Relaxed structures from a DFT study of AlH(CH3) adsorbed on Al-terminated RuAl(100) precovered with 1.9 dmbd per nm²

They can include metastable forms and reference structures, such as a clean host or a free molecule. Learned potentials proposed many of the starting structures, and made any amorphous part.

A slab (Al73C19H34Ru54), relaxed in rev-vdW-DF2 with the first 72 atoms held:
180
Lattice="12.6974 0 0 0 12.6974 0 0 0 25" pbc="T T F"
Al 0 0 6
Al 4.233 0 6
Al 8.465 0 6
Al 2.116 2.116 6
Al 6.349 2.116 6
Al 10.581 2.116 6
Al 0 4.233 6
Al 4.233 4.233 6
Al 8.465 4.233 6
Al 2.116 6.349 6
Al 6.349 6.349 6
Al 10.581 6.349 6
Al 0 8.465 6
Al 4.233 8.465 6
Al 8.465 8.465 6
Al 2.116 10.581 6
Al 6.349 10.581 6
Al 10.581 10.581 6
Ru 2.116 0 7.496
Ru 6.349 0 7.496
Ru 10.581 0 7.496
Ru 0 2.116 7.496
Ru 4.233 2.116 7.496
Ru 8.465 2.116 7.496
Ru 2.116 4.233 7.496
Ru 6.349 4.233 7.496
Ru 10.581 4.233 7.496
Ru 0 6.349 7.496
Ru 4.233 6.349 7.496
Ru 8.465 6.349 7.496
Ru 2.116 8.465 7.496
Ru 6.349 8.465 7.496
Ru 10.581 8.465 7.496
Ru 0 10.581 7.496
Ru 4.233 10.581 7.496
Ru 8.465 10.581 7.496
Al 0 0 8.993
Al 4.233 0 8.993
Al 8.465 0 8.993
Al 2.116 2.116 8.993
Al 6.349 2.116 8.993
Al 10.581 2.116 8.993
Al 0 4.233 8.993
Al 4.233 4.233 8.993
Al 8.465 4.233 8.993
Al 2.116 6.349 8.993
Al 6.349 6.349 8.993
Al 10.581 6.349 8.993
Al 0 8.465 8.993
Al 4.233 8.465 8.993
Al 8.465 8.465 8.993
Al 2.116 10.581 8.993
Al 6.349 10.581 8.993
Al 10.581 10.581 8.993
Ru 2.116 0 10.489
Ru 6.349 0 10.489
Ru 10.581 0 10.489
Ru 0 2.116 10.489
Ru 4.233 2.116 10.489
Ru 8.465 2.116 10.489
Ru 2.116 4.233 10.489
Ru 6.349 4.233 10.489
Ru 10.581 4.233 10.489
Ru 0 6.349 10.489
Ru 4.233 6.349 10.489
Ru 8.465 6.349 10.489
Ru 2.116 8.465 10.489
Ru 6.349 8.465 10.489
Ru 10.581 8.465 10.489
Ru 0 10.581 10.489
Ru 4.233 10.581 10.489
Ru 8.465 10.581 10.489
Al 10.574 6.337 11.938
Al 2.13 6.354 11.949
Al 0.003 8.473 11.948
Al 8.456 12.685 11.95
Al 2.122 2.116 11.974
Al 6.362 2.12 11.952
Al 10.607 2.103 11.967
Al 0.002 4.227 11.951
Al 4.235 4.236 11.968
Al 8.451 4.25 11.963
Al 6.344 6.365 11.985
Al 4.251 8.473 12.004
Al 8.428 8.457 11.991
Al 2.122 10.579 11.964
Al 6.337 10.565 12.005
Al 10.581 10.595 11.961
Al 0 12.693 11.961
Al 4.228 12.695 11.97
Ru 8.493 2.129 13.445
Ru 2.137 0.016 13.492
Ru 10.585 0.002 13.526
Ru 6.299 0.07 13.528
Ru 4.285 2.129 13.505
Ru 12.693 2.114 13.545
Ru 2.137 4.223 13.488
Ru 6.326 4.175 13.53
Ru 10.57 4.197 13.491
Ru 4.231 6.318 13.529
Ru 8.461 6.346 13.516
Ru 0.008 6.377 13.486
Ru 2.053 8.466 13.535
Ru 10.595 8.469 13.455
Ru 12.677 10.547 13.536
Ru 8.459 10.564 13.492
Ru 4.24 10.626 13.557
Ru 6.379 8.48 13.885
Al 8.45 0.007 14.687
Al 0.005 4.255 14.712
Al 10.589 6.322 14.684
Al 0.019 12.677 14.736
Al 2.148 2.126 14.844
Al 6.346 6.218 14.778
Al 2.111 6.325 14.756
Al 4.116 8.467 14.765
Al 2.108 10.607 14.758
Al 8.472 4.205 14.854
Al 8.664 8.466 14.919
Al 10.551 10.571 14.85
Al 6.357 10.781 14.891
Al 4.192 0.102 15.037
Al 6.476 2.134 15.031
Al 10.56 2.11 14.982
Al 4.2 4.165 15.021
Al 12.599 8.452 15.011
Al 6.591 8.733 16.441
H 6.459 10.463 16.632
C 3.917 0.638 17.032
C 7.176 2.296 16.992
C 10.213 2.258 17.024
C 3.882 3.737 17.035
C 12 8.419 17.03
H 11.415 7.491 17.135
C 8.887 8.688 17.089
H 7.74 1.361 17.16
C 2.71 1.487 17.233
C 2.691 2.881 17.237
C 8.028 3.505 17.232
H 6.309 4.817 17.237
H 9.373 7.703 17.192
H 4.843 1.144 17.334
H 9.69 1.327 17.29
C 9.418 3.461 17.303
H 1.455 4.653 17.302
H 11.213 4.664 17.305
C 9.875 9.82 17.282
H 1.523 12.401 17.26
H 0.509 3.147 17.422
H 4.794 3.243 17.387
C 11.253 9.641 17.356
H 8.284 11.292 17.353
H 0.536 1.173 17.457
H 11.178 2.289 17.555
H 3.766 4.69 17.58
H 9.743 5.613 17.63
H 0.211 8.334 17.648
H 0.472 10.582 17.613
H 11.835 11.754 17.557
H 3.826 12.407 17.623
C 1.504 0.71 17.7
H 6.358 2.297 17.731
C 1.459 3.625 17.701
H 7.808 5.647 17.711
C 10.224 4.639 17.79
C 7.264 4.695 17.772
H 9.874 11.959 17.788
H 4.557 8.355 17.948
C 12.123 10.75 17.898
C 9.239 11.068 17.853
C 5.613 8.036 18.017
H 8.212 8.728 17.972
H 5.609 6.938 18.093
H 1.543 0.581 18.798
H 1.47 3.711 18.804
H 7.007 4.525 18.834
H 10.403 4.535 18.876
H 9.004 10.909 18.923
H 6.008 8.44 18.963
H 12.075 10.755 19.003

A slab (Al73C19H34Ru54), relaxed in rev-vdW-DF2 with the first 72 atoms held:
180
Lattice="12.6974 0 0 0 12.6974 0 0 0 25" pbc="T T F"
Al 0 0 6
Al 4.233 0 6
Al 8.465 0 6
Al 2.116 2.116 6
Al 6.349 2.116 6
Al 10.581 2.116 6
Al 0 4.233 6
Al 4.233 4.233 6
Al 8.465 4.233 6
Al 2.116 6.349 6
Al 6.349 6.349 6
Al 10.581 6.349 6
Al 0 8.465 6
Al 4.233 8.465 6
Al 8.465 8.465 6
Al 2.116 10.581 6
Al 6.349 10.581 6
Al 10.581 10.581 6
Ru 2.116 0 7.496
Ru 6.349 0 7.496
Ru 10.581 0 7.496
Ru 0 2.116 7.496
Ru 4.233 2.116 7.496
Ru 8.465 2.116 7.496
Ru 2.116 4.233 7.496
Ru 6.349 4.233 7.496
Ru 10.581 4.233 7.496
Ru 0 6.349 7.496
Ru 4.233 6.349 7.496
Ru 8.465 6.349 7.496
Ru 2.116 8.465 7.496
Ru 6.349 8.465 7.496
Ru 10.581 8.465 7.496
Ru 0 10.581 7.496
Ru 4.233 10.581 7.496
Ru 8.465 10.581 7.496
Al 0 0 8.993
Al 4.233 0 8.993
Al 8.465 0 8.993
Al 2.116 2.116 8.993
Al 6.349 2.116 8.993
Al 10.581 2.116 8.993
Al 0 4.233 8.993
Al 4.233 4.233 8.993
Al 8.465 4.233 8.993
Al 2.116 6.349 8.993
Al 6.349 6.349 8.993
Al 10.581 6.349 8.993
Al 0 8.465 8.993
Al 4.233 8.465 8.993
Al 8.465 8.465 8.993
Al 2.116 10.581 8.993
Al 6.349 10.581 8.993
Al 10.581 10.581 8.993
Ru 2.116 0 10.489
Ru 6.349 0 10.489
Ru 10.581 0 10.489
Ru 0 2.116 10.489
Ru 4.233 2.116 10.489
Ru 8.465 2.116 10.489
Ru 2.116 4.233 10.489
Ru 6.349 4.233 10.489
Ru 10.581 4.233 10.489
Ru 0 6.349 10.489
Ru 4.233 6.349 10.489
Ru 8.465 6.349 10.489
Ru 2.116 8.465 10.489
Ru 6.349 8.465 10.489
Ru 10.581 8.465 10.489
Ru 0 10.581 10.489
Ru 4.233 10.581 10.489
Ru 8.465 10.581 10.489
Al 8.47 0.006 11.946
Al 4.225 4.226 11.946
Al 6.341 10.565 11.939
Al 2.105 2.104 11.976
Al 6.352 2.13 11.955
Al 10.578 2.113 11.958
Al 8.464 4.227 11.961
Al 12.689 4.235 11.961
Al 6.372 6.333 11.968
Al 10.589 6.349 11.975
Al 2.13 6.369 11.96
Al 0.011 8.47 11.982
Al 4.21 8.479 11.969
Al 8.467 8.46 11.952
Al 2.108 10.597 12.007
Al 10.602 10.585 11.956
Al 0.016 12.694 12
Al 4.197 12.682 11.986
Ru 6.367 12.695 13.447
Ru 10.514 0 13.535
Ru 4.238 2.098 13.478
Ru 8.443 2.078 13.534
Ru 12.686 2.162 13.527
Ru 6.349 4.228 13.527
Ru 10.6 4.247 13.493
Ru 2.065 4.312 13.52
Ru 0.054 6.35 13.513
Ru 8.463 6.343 13.54
Ru 4.259 6.36 13.454
Ru 6.334 8.425 13.493
Ru 10.604 8.454 13.489
Ru 4.216 10.57 13.515
Ru 8.474 10.61 13.495
Ru 2.096 8.426 13.57
Ru 0.018 10.547 13.557
Ru 2.143 0.014 13.84
Al 4.214 4.236 14.687
Al 8.482 4.209 14.735
Al 8.47 8.484 14.711
Al 6.346 10.551 14.679
Al 12.581 0.008 14.751
Al 6.322 2.095 14.84
Al 10.565 2.14 14.757
Al 2.117 2.271 14.751
Al 10.611 6.353 14.846
Al 10.585 10.557 14.758
Al 4.243 8.439 14.877
Al 2.13 10.444 14.921
Al 4.427 12.686 14.89
Al 12.651 4.319 15.04
Al 6.334 6.332 14.978
Al 2.249 6.372 15.045
Al 12.667 8.385 15.034
Al 8.36 12.686 15.026
Al 2.343 12.596 16.406
H 2.248 10.893 16.652
C 12.351 4.817 17.038
C 2.964 6.385 17.015
C 6.01 6.415 17.007
C 12.352 7.91 17.038
C 7.758 12.679 17.039
C 4.642 0.018 17.061
H 3.543 5.445 17.085
H 5.2 11.767 17.093
H 9.939 3.909 17.241
C 11.151 5.677 17.233
C 11.149 7.071 17.239
H 7.241 11.715 17.174
C 5.532 1.213 17.3
H 3.836 2.56 17.286
H 5.519 5.462 17.26
H 6.923 8.861 17.314
H 9.941 8.862 17.311
C 6.919 1.154 17.359
H 0.578 5.309 17.366
H 0.564 7.388 17.359
H 8.97 7.371 17.422
C 3.794 7.577 17.36
C 5.183 7.586 17.356
H 8.972 5.39 17.452
H 6.977 6.458 17.534
H 8.751 2.249 17.593
H 7.326 3.311 17.604
H 12.238 3.882 17.613
H 2.057 8.858 17.572
H 12.265 8.85 17.607
C 9.933 4.913 17.691
C 9.927 7.833 17.705
H 8.666 12.671 17.666
C 4.774 2.4 17.846
H 5.337 3.341 17.825
H 2.148 6.3 17.751
H 5.45 9.723 17.814
H 0.314 0.487 17.885
C 1.389 0.736 17.932
H 1.457 1.837 17.932
C 7.702 2.324 17.91
C 5.976 8.761 17.872
H 3.968 12.659 17.943
C 3.019 8.665 18.063
H 3.547 9.622 18.142
H 9.969 4.771 18.787
H 9.939 7.912 18.808
H 1.764 0.377 18.905
H 4.485 2.209 18.897
H 6.249 8.593 18.93
H 7.689 2.296 19.015
H 2.789 8.322 19.089

A slab (Al73C19H34Ru54), relaxed in rev-vdW-DF2 with the first 72 atoms held:
180
Lattice="12.6974 0 0 0 12.6974 0 0 0 25" pbc="T T F"
Al 0 0 6
Al 4.233 0 6
Al 8.465 0 6
Al 2.116 2.116 6
Al 6.349 2.116 6
Al 10.581 2.116 6
Al 0 4.233 6
Al 4.233 4.233 6
Al 8.465 4.233 6
Al 2.116 6.349 6
Al 6.349 6.349 6
Al 10.581 6.349 6
Al 0 8.465 6
Al 4.233 8.465 6
Al 8.465 8.465 6
Al 2.116 10.581 6
Al 6.349 10.581 6
Al 10.581 10.581 6
Ru 2.116 0 7.496
Ru 6.349 0 7.496
Ru 10.581 0 7.496
Ru 0 2.116 7.496
Ru 4.233 2.116 7.496
Ru 8.465 2.116 7.496
Ru 2.116 4.233 7.496
Ru 6.349 4.233 7.496
Ru 10.581 4.233 7.496
Ru 0 6.349 7.496
Ru 4.233 6.349 7.496
Ru 8.465 6.349 7.496
Ru 2.116 8.465 7.496
Ru 6.349 8.465 7.496
Ru 10.581 8.465 7.496
Ru 0 10.581 7.496
Ru 4.233 10.581 7.496
Ru 8.465 10.581 7.496
Al 0 0 8.993
Al 4.233 0 8.993
Al 8.465 0 8.993
Al 2.116 2.116 8.993
Al 6.349 2.116 8.993
Al 10.581 2.116 8.993
Al 0 4.233 8.993
Al 4.233 4.233 8.993
Al 8.465 4.233 8.993
Al 2.116 6.349 8.993
Al 6.349 6.349 8.993
Al 10.581 6.349 8.993
Al 0 8.465 8.993
Al 4.233 8.465 8.993
Al 8.465 8.465 8.993
Al 2.116 10.581 8.993
Al 6.349 10.581 8.993
Al 10.581 10.581 8.993
Ru 2.116 0 10.489
Ru 6.349 0 10.489
Ru 10.581 0 10.489
Ru 0 2.116 10.489
Ru 4.233 2.116 10.489
Ru 8.465 2.116 10.489
Ru 2.116 4.233 10.489
Ru 6.349 4.233 10.489
Ru 10.581 4.233 10.489
Ru 0 6.349 10.489
Ru 4.233 6.349 10.489
Ru 8.465 6.349 10.489
Ru 2.116 8.465 10.489
Ru 6.349 8.465 10.489
Ru 10.581 8.465 10.489
Ru 0 10.581 10.489
Ru 4.233 10.581 10.489
Ru 8.465 10.581 10.489
Al 6.333 2.119 11.949
Al 4.243 0 11.979
Al 2.112 2.122 11.976
Al 10.6 2.124 11.967
Al 0 4.215 11.955
Al 4.23 4.229 11.975
Al 8.459 4.246 11.979
Al 2.126 6.352 11.967
Al 6.375 6.352 11.955
Al 10.576 6.362 11.974
Al 4.217 8.47 11.973
Al 8.463 8.464 11.996
Al 12.687 8.47 11.971
Al 2.119 10.575 11.975
Al 6.353 10.582 11.961
Al 10.586 10.573 11.987
Al 8.459 12.686 11.97
Al 12.685 12.69 11.956
Ru 6.36 0.006 13.507
Ru 10.545 0.018 13.503
Ru 0.018 2.112 13.533
Ru 4.198 2.148 13.523
Ru 8.472 2.121 13.458
Ru 2.138 4.208 13.538
Ru 6.342 4.236 13.511
Ru 10.556 4.222 13.525
Ru 0.035 6.339 13.455
Ru 4.226 6.35 13.456
Ru 6.316 8.469 13.51
Ru 0.032 10.559 13.525
Ru 4.207 10.552 13.524
Ru 8.472 10.612 13.55
Ru 2.126 12.696 13.465
Ru 8.495 6.323 13.564
Ru 2.13 8.495 13.559
Ru 10.548 8.486 13.585
Al 6.336 2.122 14.707
Al 0.005 4.233 14.738
Al 6.345 6.342 14.721
Al 6.331 10.592 14.741
Al 12.687 12.682 14.715
Al 4.229 0.005 14.836
Al 10.662 6.314 14.816
Al 0.019 8.418 14.815
Al 10.564 2.111 14.875
Al 2.146 6.348 14.858
Al 8.378 8.474 14.872
Al 10.603 10.667 14.868
Al 8.464 0.07 15.01
Al 2.142 2.047 15.021
Al 8.45 4.164 15.016
Al 4.216 4.3 15.007
Al 4.211 8.399 15.016
Al 2.155 10.659 15.033
Al 10.506 8.519 16.465
H 10.637 10.263 16.6
H 7.471 8.59 16.83
C 8.651 0.561 17.014
C 2.387 1.52 17.027
C 8.583 3.639 17.02
C 3.975 4.823 17.002
C 4.058 7.862 17.026
C 2.469 11.185 17.02
H 5.052 2.356 17.069
H 1.427 4.019 17.104
H 5.007 10.355 17.092
C 2.785 5.685 17.239
H 4.98 7.29 17.23
C 8.514 8.419 17.185
H 1.46 8.742 17.193
C 3.668 12.043 17.224
C 3.622 0.734 17.264
H 1.483 0.936 17.267
H 7.71 1.061 17.294
C 9.833 1.427 17.269
C 9.794 2.821 17.283
H 7.647 3.106 17.26
H 4.915 5.322 17.298
C 2.836 7.072 17.295
H 1.541 11.688 17.343
H 10.972 4.631 17.367
H 11.1 12.373 17.353
H 5.846 11.849 17.549
H 12 1.192 17.613
H 11.945 3.159 17.619
H 3.874 3.919 17.614
H 8.613 4.565 17.619
H 0.623 5.512 17.62
H 2.586 10.28 17.628
H 8.734 12.324 17.596
H 2.394 2.41 17.668
C 1.554 4.938 17.695
H 8.477 7.443 17.693
H 4.065 8.751 17.671
C 4.907 11.292 17.662
C 11.043 0.684 17.792
C 4.798 1.535 17.762
C 10.966 3.619 17.805
C 1.677 7.872 17.831
H 5.704 0.948 17.939
H 0.741 7.318 17.941
H 8.643 9.213 17.941
H 4.526 2.018 18.718
H 1.673 4.623 18.749
H 4.813 11.001 18.725
H 1.951 8.274 18.824
H 10.945 0.546 18.885
H 10.865 3.745 18.899
